formula & symmetry & case & theory & result & observed \\
\hline
BRe₂ & I4/mcm, #140 & - & PBEsol & N(E) within ~0.4 eV of E_F 0.465 states/eV per atom & - \\
molybdic anhydride-II & P2₁/m, #11 & freestanding sheet, thickness 1 layer & LDA & E_vac − E_CBM 7.24 eV & MoO3 (Pnma): electron affinity = 6.4 eV \\
phi-AgIn₂ & - & neutral missing Ag atom, 24-site supercell & r²SCAN & N(E) within ~0.4 eV of E_F 0.417 states/eV per atom & - \\
O₂PbSn(112̄0) & R3m, #160 & 3.8 Å slab & PBE & E_surf -0.14 J/m2 & - \\